Task: estimate the rVV10 result for antimony substituting for tungsten (SbW) (site 2 of 2) in ordered NbWS₃.₅Te₀.₅ (space group P3m1, No. 156) (1 in 6).
Answer: DOS within ~0.4 eV of EF 0.521 states/eV per atom

Task: estimate the HSE result for selenium substituting for tellurium (SeTe) in Y₅Ni₂Te (space group Fmmm, No. 69) (1 in 4).
Answer: DOS within ~0.4 eV of EF 0.676 states/eV per atom

Task: estimate the HSE result for a neutral vacant zirconium site (VZr) in Zr₃Co₂PdAl₃ (space group P31m, No. 157) (27-atom cell).
Answer: DOS within ~0.4 eV of EF 0.513 states/eV per atom

Q: What does r2SCAN+SOC give for tin substituting for aluminum (SnAl) (8-fold site) in CoAgAl₃ (space group P3m1, No. 156) (1 in 18)?
A: The DOS within ~0.4 eV of EF is 0.275 states/eV per atom.